Relaxed structures from a DFT study of interstitial H in amorphous In-Al-Zn oxide (In:Al:Zn = 3:1:2)

They can include metastable forms and reference structures, such as a clean host or a free molecule. Learned potentials proposed many of the starting structures, and made any amorphous part.

A periodic cell (Al11HIn33O88Zn22, charge -1), relaxed in HSE06:
155
Lattice="12.5392 0 0 0 12.5392 0 0 0 12.5392" pbc="T T T"
O 0.683 3.572 0.137
Zn 9.812 0.485 0.248
O 10.16 4.172 0.337
O 4.356 3.736 0.363
O 5.877 0.814 0.73
O 11.683 0.908 0.836
Zn 4.033 0.024 1.02
O 7.926 10.247 1.001
Zn 0.008 11.553 1.001
O 2.747 1.477 1.146
H 2.718 5.945 1.145
O 12.379 6.082 1.069
Zn 1.505 7.171 1.1
In 10.439 7.049 1.211
Zn 5.878 2.648 1.306
O 8.361 7.389 1.333
O 6.087 5.481 1.411
Zn 6.939 11.932 1.478
O 4.5 8.475 1.663
In 6.521 8.958 1.74
O 8.729 0.197 1.821
In 9.793 10.512 1.878
O 1.636 10.66 1.898
Al 9.885 3.887 2.028
O 11.077 8.844 1.956
In 0.498 4.361 2.141
In 4.157 4.985 2.173
O 8.502 2.939 2.417
Zn 2.825 9.089 2.428
O 11.384 3.246 2.672
O 9.763 5.542 2.705
O 11.493 11.616 2.716
In 7.565 6.013 2.751
O 2.353 3.997 2.912
O 6.154 10.834 2.91
In 11.676 1.236 2.954
O 1.413 7.794 3.02
Al 8.515 1.356 3.119
O 5.061 3.072 3.065
O 3.747 12.391 3.118
In 3.083 2.014 3.171
Zn 1.817 11.809 3.407
O 6.947 7.919 3.586
Zn 12.208 8.708 3.578
O 1.019 1.004 3.798
O 4.036 6.211 3.831
Al 4.735 11.119 3.837
O 9.088 10.583 3.892
O 0.135 5.314 4.138
O 3.83 9.595 4.15
O 9.918 1.004 4.153
O 7.123 1.123 4.162
Zn 10.875 6.034 4.229
Zn 5.065 7.748 4.28
O 7.38 4.86 4.419
In 2.059 6.147 4.43
Zn 10.633 11.515 4.518
O 10.617 7.877 4.658
In 6.422 3.067 4.751
In 8.656 8.752 4.784
Zn 7.432 11.776 4.93
O 0.283 9.854 5.054
O 3.247 2.022 5.289
O 5.195 11.569 5.489
In 2.259 9.554 5.596
O 2.157 11.737 5.619
O 11.777 2.28 5.708
Zn 8.644 4.91 5.862
O 2.312 7.539 5.904
O 7.389 9.992 5.901
In 0.596 0.708 5.963
In 12.458 4.188 6.009
O 2.012 4.518 5.998
O 10.585 5.295 6.106
O 8.412 7.061 6.104
O 5.066 4.018 6.203
O 11.395 12.082 6.171
In 3.751 0.296 6.323
In 9.838 1.421 6.271
Al 3.374 3.467 6.288
O 5.466 7.775 6.26
O 8.22 3.01 6.366
O 8.399 12.417 6.63
In 10.424 7.326 6.934
O 9.92 9.448 6.895
In 5.579 9.913 6.862
In 11.88 10.126 6.949
Zn 3.68 7.26 7.137
Al 6.973 7.307 7.068
O 3.591 9.55 7.327
O 5.187 1.097 7.484
O 12.286 8.057 7.457
Zn 6.882 0.289 7.814
Al 5.406 4.764 7.803
O 6.893 5.711 7.796
O 1.411 0.976 7.866
In 8.417 10.479 7.854
O 3.365 2.906 7.981
O 12.351 3.833 8.111
O 10.251 1.809 8.325
Zn 7.787 2.946 8.275
O 4.061 5.79 8.262
O 7.171 8.538 8.289
O 6.326 11.065 8.441
Al 4.752 2.143 8.82
O 0.159 10.622 8.809
In 1.501 2.87 8.932
Al 10.835 3.366 8.908
O 5.912 3.476 8.895
O 9.818 6.904 8.917
Al 3.298 9.549 9.065
O 7.802 1.241 9.24
Zn 8.268 5.801 9.197
O 2.435 8.046 9.25
O 9.176 4.032 9.261
In 0.396 8.028 9.383
O 9.445 11.452 9.445
O 3.002 11.226 9.477
In 1.207 12.261 9.609
Al 9.604 0.725 9.653
In 2.82 5.976 10
Zn 6.598 8.797 10.099
O 4.691 9.32 10.123
O 11.388 0.475 10.283
O 4.865 1.161 10.278
O 2.591 3.957 10.361
O 0.727 6.203 10.353
Al 10.035 7.785 10.411
O 11.401 8.837 10.451
In 11.283 10.893 10.549
In 4.885 11.507 10.499
O 11.39 3.465 10.569
O 1.493 1.552 10.662
O 8.597 8.699 10.806
O 7.612 5.596 11.04
In 6.832 1.195 11.235
O 6.84 11.654 11.243
O 9.138 1.516 11.31
O 4.389 6.346 11.266
In 8.864 3.722 11.401
Zn 8.344 10.494 11.611
O 0.6 11.302 11.65
In 12.198 1.878 11.661
In 12.015 5.168 11.672
O 10.383 6.618 11.684
In 5.769 4.948 11.895
O 6.939 3.139 12.047
In 2.643 2.844 12.127
Zn 7.838 7.243 12.051
In 4.249 8.27 12.111
O 6.302 8.431 12.078
O 3.929 11.106 12.333
O 10.159 11.113 12.346
O 2.201 8.46 12.376
Zn 2.134 10.406 12.413

A periodic cell (Al11HIn33O88Zn22, charge +1), relaxed in r2SCAN:
155
Lattice="12.5392 0 0 0 12.5392 0 0 0 12.5392" pbc="T T T"
O 0.652 3.582 0.12
Zn 9.827 0.467 0.25
O 4.275 3.85 0.371
O 10.129 4.208 0.366
H 4.408 10.573 0.433
O 6.041 0.926 0.841
O 11.703 0.903 0.817
O 12.392 6.11 1.03
O 7.975 10.236 0.966
Zn 0.051 11.603 0.98
Zn 4.21 0.312 1.087
Zn 0.772 7.872 1.086
O 2.714 1.512 1.155
In 10.394 6.926 1.21
O 6.29 5.21 1.433
O 8.373 7.42 1.378
O 4.462 9.063 1.394
Zn 6.463 2.764 1.509
Zn 7.017 11.918 1.498
In 6.552 8.976 1.716
O 8.807 0.154 1.839
O 11.348 8.725 1.771
In 9.901 10.414 1.815
O 1.644 10.654 1.847
Al 9.819 3.839 2.028
In 0.45 4.36 2.117
In 4.371 4.787 2.265
O 8.401 2.859 2.37
Zn 2.834 9.059 2.436
O 11.328 3.223 2.673
O 9.714 5.48 2.741
O 11.549 11.581 2.698
In 7.577 6.036 2.831
In 11.685 1.212 2.939
O 2.387 4.121 2.857
O 1.39 7.837 2.986
O 6.248 10.875 2.988
Al 8.533 1.275 3.149
O 5.141 2.98 3.123
O 3.793 12.409 3.071
In 3.065 2.03 3.195
Zn 1.863 11.819 3.337
O 4.02 6.399 3.487
O 6.877 7.933 3.57
O 1.06 1.028 3.738
Zn 12.172 8.665 3.651
O 9.218 10.469 3.811
Al 4.758 11.142 3.837
O 0.121 5.302 4.093
O 3.873 9.586 4.122
O 9.943 0.981 4.165
O 7.143 1.075 4.193
Zn 10.852 5.975 4.235
In 2.088 6.12 4.297
Zn 5.03 7.789 4.335
O 7.369 4.827 4.462
Zn 10.693 11.45 4.501
O 10.606 7.834 4.589
In 8.642 8.758 4.786
In 6.45 3.002 4.875
O 0.253 9.854 5.047
Zn 7.326 11.788 4.966
O 3.22 2.029 5.305
O 5.144 11.594 5.52
O 2.164 11.72 5.506
In 2.252 9.555 5.558
O 11.813 2.268 5.689
O 2.411 7.524 5.769
In 0.623 0.689 5.904
O 2.045 4.561 5.94
Zn 8.637 4.894 5.895
O 7.366 10.017 5.892
In 12.49 4.188 5.987
O 10.581 5.266 6.117
O 8.402 7.071 6.086
O 5.062 4.057 6.207
O 11.396 12.082 6.169
In 9.867 1.373 6.274
Al 3.38 3.486 6.285
O 5.45 7.773 6.264
In 3.671 0.306 6.423
O 8.193 2.975 6.38
O 8.394 12.389 6.655
In 10.433 7.31 6.916
O 9.909 9.435 6.862
In 5.543 9.92 6.862
In 11.877 10.121 6.949
Zn 3.639 7.251 7.137
Al 6.968 7.322 7.068
O 3.549 9.551 7.345
O 12.315 8.04 7.409
O 5.198 1.142 7.486
Zn 6.886 0.325 7.789
O 1.586 0.876 7.788
Al 5.413 4.786 7.815
O 6.903 5.723 7.784
In 8.406 10.465 7.86
O 3.379 2.934 7.978
O 12.375 3.795 8.092
O 10.252 1.791 8.317
Zn 7.772 2.931 8.292
O 4.067 5.814 8.268
O 7.129 8.58 8.289
O 6.242 11.12 8.463
Al 4.758 2.172 8.845
O 0.205 10.553 8.816
In 1.515 2.826 8.902
Al 10.833 3.366 8.865
O 5.914 3.508 8.931
O 9.804 6.93 8.896
Al 3.303 9.524 9.094
O 9.177 4.046 9.188
Zn 8.274 5.808 9.172
O 7.798 1.226 9.263
O 2.446 8.022 9.269
In 0.391 8.062 9.36
O 9.416 11.419 9.484
Al 9.607 0.707 9.647
O 3.03 11.196 9.568
In 1.225 12.241 9.602
In 2.769 5.939 9.957
O 11.421 0.444 10.221
Zn 6.613 8.688 10.153
O 4.704 9.294 10.177
O 4.873 1.172 10.303
O 2.579 3.931 10.336
O 0.682 6.194 10.284
In 5.011 11.523 10.313
Al 10.017 7.782 10.407
O 11.402 8.814 10.497
In 11.309 10.873 10.542
O 1.49 1.542 10.635
O 11.318 3.466 10.56
O 8.568 8.687 10.819
O 7.602 5.582 11
In 6.854 1.206 11.285
O 9.188 1.5 11.308
In 8.925 3.738 11.342
O 4.291 6.257 11.315
O 6.829 11.65 11.328
In 12.181 1.869 11.624
In 12.019 5.175 11.635
Zn 8.379 10.513 11.562
O 0.641 11.331 11.629
O 10.324 6.577 11.658
In 5.77 4.887 11.859
In 4.176 8.168 12.044
In 2.632 2.872 12.124
O 7.011 3.147 12.055
Zn 7.88 7.163 12.082
O 6.271 8.236 12.121
O 10.202 11.099 12.334
O 2.099 8.501 12.37
Zn 2.152 10.448 12.406
O 3.992 11.268 12.4

A periodic cell (Al11HIn33O88Zn22, charge +1), relaxed in HSE06:
155
Lattice="12.5392 0 0 0 12.5392 0 0 0 12.5392" pbc="T T T"
O 0.651 3.58 0.12
Zn 9.841 0.448 0.253
O 4.229 3.924 0.37
O 10.077 4.255 0.381
H 4.397 10.558 0.425
O 6.037 0.911 0.833
O 11.713 0.912 0.809
O 12.394 6.079 1.026
O 7.999 10.221 0.965
Zn 0.05 11.612 0.957
Zn 4.204 0.294 1.089
O 2.743 1.536 1.148
Zn 0.755 7.852 1.101
In 10.398 6.878 1.191
O 6.258 5.266 1.45
O 8.399 7.396 1.37
O 4.466 9.03 1.39
Zn 6.466 2.729 1.52
Zn 7.043 11.914 1.499
In 6.551 8.985 1.703
O 8.805 0.177 1.842
O 11.347 8.675 1.773
In 9.929 10.357 1.793
O 1.638 10.668 1.841
Al 9.817 3.844 2.038
In 0.451 4.351 2.121
In 4.361 4.786 2.28
O 8.402 2.867 2.385
Zn 2.823 9.059 2.417
O 11.331 3.208 2.647
O 11.536 11.582 2.674
O 2.378 4.1 2.849
O 9.723 5.478 2.763
In 7.587 6.043 2.82
In 11.682 1.202 2.925
O 6.207 10.858 2.926
O 1.387 7.828 2.995
O 5.149 2.988 3.113
O 3.781 12.413 3.083
Al 8.541 1.282 3.158
In 3.056 2.037 3.184
Zn 1.854 11.821 3.344
O 4.001 6.369 3.521
O 6.885 7.936 3.546
Zn 12.177 8.659 3.675
O 1.04 1.022 3.751
O 9.256 10.408 3.77
Al 4.749 11.126 3.811
O 0.13 5.283 4.102
O 3.855 9.585 4.112
O 9.95 0.987 4.171
O 7.147 1.104 4.2
Zn 10.871 5.985 4.247
In 2.073 6.125 4.319
Zn 5.038 7.774 4.316
O 7.383 4.84 4.453
Zn 10.66 11.469 4.474
O 10.612 7.837 4.625
In 8.64 8.762 4.791
In 6.46 3.033 4.861
Zn 7.273 11.858 5.048
O 0.283 9.848 5.072
O 3.236 2.043 5.282
O 5.16 11.575 5.492
O 2.174 11.726 5.531
In 2.271 9.554 5.568
O 11.811 2.268 5.725
O 2.406 7.527 5.779
In 0.61 0.68 5.918
O 2.031 4.547 5.948
Zn 8.655 4.892 5.887
O 7.382 10.043 5.889
In 12.482 4.182 6.011
O 10.594 5.279 6.127
O 8.403 7.084 6.086
O 11.391 12.075 6.144
O 5.063 4.053 6.195
O 5.468 7.777 6.249
In 9.876 1.377 6.288
Al 3.378 3.487 6.282
In 3.701 0.316 6.355
O 8.207 2.981 6.375
O 8.389 12.412 6.681
In 10.428 7.323 6.921
O 9.912 9.447 6.878
In 5.566 9.909 6.864
In 11.875 10.126 6.945
Zn 3.663 7.256 7.122
Al 6.974 7.32 7.069
O 3.579 9.533 7.346
O 12.299 8.053 7.423
O 5.188 1.119 7.468
Zn 6.879 0.32 7.845
O 1.548 0.9 7.794
Al 5.412 4.78 7.804
O 6.897 5.728 7.793
In 8.417 10.477 7.857
O 3.378 2.927 7.97
O 12.366 3.786 8.117
O 4.061 5.802 8.249
O 10.234 1.794 8.334
Zn 7.788 2.937 8.291
O 7.121 8.588 8.276
O 6.246 11.105 8.461
Al 4.762 2.159 8.819
O 0.18 10.62 8.793
In 1.517 2.82 8.897
Al 10.83 3.354 8.898
O 5.915 3.492 8.896
O 9.789 6.933 8.889
Al 3.313 9.518 9.092
O 9.177 4.038 9.227
Zn 8.271 5.798 9.192
O 7.79 1.242 9.283
O 2.438 8.032 9.28
In 0.392 8.028 9.353
O 9.399 11.427 9.491
O 3.042 11.189 9.555
In 1.253 12.242 9.587
Al 9.586 0.716 9.674
In 2.789 5.929 9.945
Zn 6.61 8.691 10.146
O 4.701 9.295 10.187
O 11.371 0.461 10.264
O 4.887 1.157 10.273
O 2.563 3.929 10.332
O 0.709 6.186 10.282
In 5.011 11.516 10.313
Al 10.026 7.79 10.391
O 11.403 8.833 10.438
In 11.314 10.891 10.519
O 1.483 1.539 10.625
O 11.316 3.467 10.59
O 8.573 8.681 10.812
O 7.598 5.579 11.024
In 6.838 1.208 11.292
O 9.146 1.504 11.338
O 4.319 6.275 11.272
O 6.825 11.653 11.316
In 8.897 3.729 11.369
In 12.194 1.868 11.619
In 12.041 5.175 11.622
O 10.378 6.595 11.637
Zn 8.387 10.516 11.559
O 0.647 11.33 11.602
In 5.769 4.914 11.9
In 4.181 8.158 12.045
In 2.624 2.9 12.13
O 6.975 3.152 12.067
Zn 7.885 7.182 12.078
O 6.273 8.245 12.121
O 10.225 11.082 12.333
O 2.115 8.486 12.411
Zn 2.139 10.432 12.4
O 3.986 11.254 12.4

A periodic cell (Al11HIn33O88Zn22, charge +1), relaxed in r2SCAN:
155
Lattice="12.5392 0 0 0 12.5392 0 0 0 12.5392" pbc="T T T"
O 6.219 7.884 0.011
O 0.685 3.583 0.078
Zn 9.83 0.479 0.252
O 4.344 3.805 0.386
O 10.109 4.308 0.365
H 6.022 7.078 0.569
O 5.953 0.86 0.791
O 11.702 0.908 0.799
O 7.91 10.207 0.938
O 12.417 6.095 1.003
Zn 0.066 11.615 0.977
Zn 4.111 0.085 1.053
O 2.734 1.465 1.131
Zn 0.763 7.896 1.107
In 10.442 6.884 1.211
O 6.14 5.592 1.368
O 8.478 7.438 1.382
Zn 6.326 2.649 1.474
Zn 6.991 11.917 1.452
O 4.416 8.658 1.646
O 11.392 8.711 1.747
In 9.901 10.352 1.748
O 8.768 0.15 1.811
In 6.473 9.081 1.882
O 1.624 10.655 1.892
Al 9.812 3.842 2.016
In 0.469 4.333 2.085
In 4.347 4.834 2.245
O 8.39 2.863 2.328
Zn 2.778 9.088 2.491
O 11.33 3.206 2.62
O 11.531 11.588 2.66
O 2.396 4.068 2.808
O 9.723 5.458 2.772
In 7.598 6.074 2.793
In 11.679 1.205 2.933
O 1.371 7.807 3.02
O 6.177 10.93 2.979
Al 8.515 1.286 3.112
O 5.162 3.023 3.074
O 3.736 12.4 3.096
In 3.085 2.002 3.162
Zn 1.812 11.792 3.409
O 6.913 7.942 3.608
O 4.014 6.266 3.665
Zn 12.184 8.672 3.655
O 9.281 10.393 3.721
O 1.041 1.018 3.775
Al 4.712 11.168 3.882
O 9.914 0.975 4.145
O 0.134 5.245 4.078
O 7.115 1.121 4.158
Zn 10.886 5.96 4.229
O 3.868 9.599 4.189
In 2.054 6.118 4.343
Zn 5.008 7.771 4.256
O 7.37 4.847 4.409
Zn 10.662 11.455 4.456
O 10.667 7.812 4.603
In 6.441 3.047 4.839
In 8.692 8.756 4.774
O 0.293 9.876 5.033
Zn 7.229 11.922 5.033
O 3.298 2.016 5.281
In 2.269 9.537 5.624
O 5.137 11.627 5.555
O 2.158 11.704 5.577
O 11.784 2.254 5.691
Zn 8.67 4.886 5.829
O 2.355 7.506 5.84
O 7.406 10.106 5.782
In 0.588 0.671 5.925
In 12.49 4.159 5.994
O 2.036 4.524 5.951
O 8.455 7.015 6.001
O 10.612 5.249 6.121
O 11.352 12.069 6.145
O 5.071 4.053 6.212
O 5.482 7.731 6.181
In 9.839 1.399 6.258
O 8.193 2.998 6.35
Al 3.393 3.471 6.266
In 3.636 0.32 6.493
O 8.333 12.464 6.685
O 9.94 9.432 6.764
In 5.617 9.877 6.793
Al 7.002 7.244 6.945
In 10.467 7.298 6.9
In 11.905 10.126 6.926
Zn 3.709 7.23 7.09
O 12.319 8.071 7.45
O 3.659 9.441 7.37
O 5.164 1.052 7.617
O 6.91 5.695 7.743
In 8.491 10.525 7.734
O 1.597 0.896 7.781
Al 5.405 4.783 7.822
Zn 6.842 0.238 7.951
O 3.394 2.937 7.968
O 12.374 3.785 8.106
O 7.251 8.562 8.058
O 10.225 1.813 8.308
Zn 7.772 2.942 8.262
O 4.087 5.84 8.299
O 6.33 10.954 8.518
O 0.214 10.603 8.799
Al 4.745 2.187 8.892
In 1.536 2.862 8.907
Al 10.822 3.375 8.873
O 5.914 3.514 8.944
O 9.75 6.96 8.855
Al 3.426 9.502 9.118
O 9.165 4.059 9.194
Zn 8.242 5.814 9.162
O 7.781 1.267 9.285
In 0.408 8.127 9.405
O 2.461 8.091 9.394
O 9.427 11.454 9.427
O 3.107 11.195 9.463
In 1.295 12.231 9.598
Al 9.591 0.74 9.65
Zn 6.679 9.081 9.786
In 2.785 5.99 10.002
O 11.384 0.498 10.24
O 2.633 3.951 10.343
O 0.678 6.221 10.265
Al 9.947 7.842 10.341
O 4.816 9.267 10.258
O 4.833 1.248 10.39
O 11.316 8.885 10.405
In 11.313 10.938 10.514
In 4.893 11.591 10.538
O 1.514 1.543 10.609
O 11.299 3.484 10.573
O 8.411 8.708 10.75
O 7.589 5.604 11
In 6.849 1.249 11.3
O 9.157 1.528 11.327
O 6.845 11.687 11.259
In 8.909 3.764 11.353
O 4.247 6.338 11.409
In 12.212 1.887 11.619
In 12.015 5.201 11.607
O 10.294 6.666 11.618
Zn 8.362 10.554 11.555
O 0.64 11.346 11.616
In 5.741 4.918 11.828
In 2.689 2.837 12.115
O 6.999 3.186 12.123
Zn 7.998 7.2 12.058
In 4.121 8.303 12.135
O 10.158 11.096 12.297
O 2.036 8.542 12.377
Zn 2.18 10.498 12.44
O 3.974 11.148 12.366

A periodic cell (Al11HIn33O88Zn22, charge +1), relaxed in HSE06:
155
Lattice="12.5392 0 0 0 12.5392 0 0 0 12.5392" pbc="T T T"
O 0.676 3.581 0.081
O 6.215 7.863 0.05
Zn 9.839 0.463 0.248
O 4.282 3.887 0.369
O 10.07 4.333 0.371
H 6.036 7.064 0.614
O 5.972 0.861 0.791
O 11.71 0.913 0.787
O 12.417 6.07 0.994
O 7.913 10.204 0.955
Zn 0.059 11.616 0.958
Zn 4.118 0.12 1.068
O 2.752 1.506 1.137
Zn 0.751 7.875 1.116
In 10.444 6.848 1.183
O 6.136 5.579 1.393
O 8.497 7.403 1.363
Zn 6.38 2.638 1.496
Zn 7.012 11.929 1.488
O 4.418 8.686 1.63
O 11.381 8.673 1.747
In 9.917 10.31 1.735
O 8.774 0.177 1.82
In 6.46 9.098 1.887
O 1.609 10.663 1.894
Al 9.819 3.85 2.019
In 0.47 4.33 2.089
O 8.399 2.873 2.337
In 4.34 4.817 2.256
Zn 2.77 9.086 2.477
O 11.337 3.195 2.597
O 11.513 11.589 2.636
O 2.387 4.051 2.807
O 9.739 5.459 2.783
In 7.613 6.077 2.782
In 11.68 1.196 2.91
O 1.368 7.8 3.022
O 6.154 10.935 2.971
Al 8.534 1.3 3.125
O 5.169 3.023 3.067
O 3.727 12.412 3.111
In 3.072 2.009 3.167
Zn 1.808 11.795 3.415
O 3.986 6.262 3.647
O 6.92 7.94 3.583
Zn 12.189 8.667 3.672
O 9.304 10.35 3.697
O 1.016 1.01 3.785
Al 4.698 11.165 3.878
O 0.145 5.234 4.086
O 9.932 0.989 4.15
O 7.129 1.148 4.161
Zn 10.904 5.969 4.239
Zn 5.012 7.748 4.24
O 3.853 9.603 4.18
O 7.385 4.853 4.396
In 2.045 6.125 4.357
Zn 10.635 11.475 4.433
O 10.672 7.816 4.628
In 6.452 3.069 4.826
In 8.695 8.755 4.78
O 0.321 9.859 5.059
Zn 7.201 11.953 5.06
O 3.289 2.021 5.276
O 5.137 11.612 5.549
In 2.289 9.538 5.634
O 2.162 11.705 5.589
O 11.788 2.255 5.734
Zn 8.683 4.884 5.826
O 2.365 7.511 5.841
O 7.42 10.114 5.768
In 0.576 0.662 5.933
In 12.486 4.156 6.015
O 2.027 4.517 5.959
O 8.457 7.018 5.997
O 10.627 5.262 6.128
O 11.354 12.059 6.124
O 5.067 4.041 6.197
O 5.492 7.722 6.159
In 9.846 1.404 6.27
O 8.208 3.001 6.345
Al 3.386 3.469 6.268
In 3.641 0.324 6.462
O 8.333 12.48 6.684
O 9.942 9.437 6.775
In 5.644 9.858 6.783
Al 7.002 7.229 6.937
In 10.461 7.306 6.907
In 11.903 10.125 6.921
Zn 3.73 7.235 7.083
O 3.692 9.435 7.379
O 12.304 8.078 7.464
O 5.147 1.022 7.613
O 6.908 5.681 7.734
In 8.504 10.545 7.715
O 1.589 0.897 7.777
Al 5.403 4.769 7.807
Zn 6.837 0.231 7.977
O 3.395 2.931 7.967
O 7.232 8.542 8.044
O 12.371 3.773 8.127
O 10.213 1.815 8.321
Zn 7.788 2.944 8.262
O 4.083 5.823 8.279
O 6.388 10.927 8.482
O 0.191 10.651 8.779
Al 4.751 2.171 8.874
In 1.538 2.845 8.9
Al 10.822 3.365 8.898
O 5.915 3.495 8.913
O 9.735 6.966 8.85
Al 3.442 9.501 9.125
O 9.167 4.054 9.224
Zn 8.235 5.809 9.171
O 7.773 1.272 9.292
In 0.41 8.11 9.399
O 2.459 8.103 9.396
O 9.425 11.462 9.417
O 3.114 11.19 9.466
In 1.31 12.223 9.589
Al 9.572 0.745 9.666
Zn 6.682 9.127 9.755
In 2.798 5.979 9.984
O 11.34 0.508 10.279
O 2.594 3.952 10.338
O 0.702 6.226 10.268
Al 9.953 7.849 10.331
O 4.817 9.287 10.283
O 4.845 1.24 10.374
O 11.319 8.897 10.365
In 11.305 10.948 10.495
O 1.499 1.534 10.597
O 11.301 3.487 10.593
In 4.858 11.602 10.587
O 8.414 8.711 10.747
O 7.583 5.598 11.012
O 6.828 11.683 11.23
In 6.841 1.245 11.3
O 9.12 1.53 11.345
In 8.886 3.76 11.37
O 4.277 6.351 11.353
In 12.216 1.888 11.612
In 12.036 5.202 11.59
O 10.337 6.673 11.595
Zn 8.351 10.555 11.571
O 0.635 11.333 11.593
In 5.742 4.935 11.859
Zn 7.987 7.216 12.044
In 2.667 2.87 12.122
O 6.972 3.188 12.12
In 4.128 8.275 12.137
O 10.159 11.078 12.298
O 2.061 8.529 12.417
Zn 2.168 10.484 12.447
O 3.938 11.194 12.383

A periodic cell (Al11HIn33O88Zn22, charge +1), relaxed in r2SCAN:
155
Lattice="12.5392 0 0 0 12.5392 0 0 0 12.5392" pbc="T T T"
O 0.671 3.559 0.108
Zn 9.834 0.447 0.29
O 4.296 3.864 0.392
O 10.036 4.339 0.456
O 5.931 0.927 0.807
O 11.715 0.879 0.83
O 7.962 10.157 0.923
Zn 4.116 0.124 1.001
O 12.418 6.062 1.014
Zn 0.068 11.583 0.992
O 2.729 1.48 1.138
Zn 0.737 7.857 1.115
Zn 7.001 11.877 1.079
In 10.383 6.77 1.159
O 8.383 7.353 1.306
Zn 6.362 2.714 1.506
O 6.207 5.405 1.455
O 4.528 8.503 1.604
In 6.582 8.793 1.572
O 8.68 0.145 1.787
O 11.325 8.61 1.76
In 9.913 10.285 1.752
O 1.645 10.646 1.884
Al 9.765 3.826 2.093
In 0.442 4.31 2.118
In 4.339 4.833 2.279
O 8.342 2.848 2.42
Zn 2.84 9.03 2.373
O 11.297 3.184 2.655
O 11.48 11.533 2.674
O 2.377 4.076 2.844
O 9.689 5.467 2.825
In 11.65 1.174 2.95
In 7.576 6.047 2.857
O 6.213 10.863 2.909
O 1.388 7.818 3.017
Al 8.443 1.227 3.131
O 5.142 3.009 3.111
O 3.804 12.38 3.059
In 3.104 2 3.165
H 7.096 10.741 3.309
Zn 1.863 11.794 3.38
O 6.936 7.981 3.551
O 1.033 0.997 3.741
O 4.032 6.275 3.695
Zn 12.183 8.664 3.651
O 9.112 10.429 3.694
Al 4.734 11.156 3.889
O 0.108 5.267 4.09
O 3.878 9.598 4.109
O 9.865 0.943 4.152
O 7.077 1.094 4.236
Zn 10.877 6.017 4.246
Zn 5.042 7.813 4.21
In 2.056 6.109 4.336
Zn 10.532 11.472 4.447
O 7.35 4.862 4.5
O 10.625 7.87 4.627
In 8.642 8.793 4.824
In 6.43 3.046 4.867
O 0.275 9.873 5.025
O 3.25 2 5.288
Zn 7.173 12.076 5.359
In 2.258 9.526 5.544
O 2.172 11.702 5.526
O 5.136 11.615 5.556
O 11.781 2.254 5.676
O 2.336 7.504 5.826
In 0.592 0.661 5.882
Zn 8.663 4.885 5.889
O 7.375 10.149 5.878
In 12.467 4.169 5.999
O 2.015 4.52 5.96
O 10.589 5.274 6.123
O 8.418 7.087 6.065
O 11.336 12.077 6.103
O 5.049 4.046 6.208
O 5.486 7.777 6.179
In 9.867 1.401 6.291
Al 3.37 3.462 6.266
O 8.21 2.976 6.38
In 3.611 0.309 6.518
O 8.39 12.473 6.842
In 10.444 7.327 6.899
O 9.892 9.467 6.851
In 5.588 9.891 6.901
In 11.876 10.146 6.907
Al 6.965 7.282 7.015
Zn 3.706 7.246 7.057
O 3.595 9.487 7.311
O 12.309 8.082 7.389
O 5.197 1.115 7.521
O 1.583 0.895 7.748
O 6.922 5.694 7.744
Al 5.416 4.779 7.805
In 8.425 10.477 7.904
Zn 6.844 0.31 8.032
O 3.38 2.929 7.971
O 12.36 3.785 8.112
O 7.11 8.559 8.224
Zn 7.786 2.95 8.289
O 4.1 5.848 8.255
O 10.249 1.796 8.351
O 6.296 11.066 8.554
O 0.187 10.613 8.781
Al 4.754 2.181 8.853
In 1.524 2.858 8.905
Al 10.829 3.367 8.906
O 5.92 3.505 8.918
O 9.806 6.933 8.857
Al 3.326 9.556 9.055
O 9.181 4.054 9.21
Zn 8.28 5.809 9.15
In 0.41 8.077 9.326
O 2.445 8.087 9.33
O 7.809 1.295 9.356
O 3.087 11.267 9.392
O 9.392 11.436 9.559
In 1.265 12.246 9.588
Al 9.613 0.737 9.709
In 2.817 5.979 9.952
Zn 6.588 8.706 10.079
O 0.718 6.194 10.215
O 4.701 9.32 10.15
O 11.414 0.458 10.252
O 4.874 1.198 10.317
O 2.599 3.956 10.344
Al 10.053 7.781 10.362
O 11.421 8.831 10.456
In 11.348 10.889 10.547
In 4.96 11.52 10.476
O 1.501 1.551 10.611
O 11.301 3.477 10.612
O 8.595 8.689 10.747
O 7.597 5.587 10.971
In 6.819 1.3 11.307
O 4.292 6.33 11.334
O 9.214 1.544 11.372
In 8.936 3.775 11.382
O 6.88 11.72 11.421
Zn 8.427 10.52 11.471
In 12.205 1.858 11.641
In 12.109 5.184 11.594
O 10.386 6.558 11.584
O 0.67 11.328 11.625
In 5.767 4.974 11.913
Zn 7.911 7.189 11.989
O 6.285 8.262 12.01
In 2.675 2.861 12.124
O 7.009 3.212 12.131
In 4.172 8.272 12.074
O 10.213 11.081 12.334
O 4.014 11.17 12.335
Zn 2.225 10.505 12.429
O 2.112 8.538 12.495
